Computed values

Mg2PtSi in P63/mmc, element: Pt by r²SCAN, with a core hole → site-averaged platinum 4f7/2 XPS binding energy calculated with a core hole 73.13 eV, ΔEB of Pt 4f7/2 (max − min over sites) 0.00 eV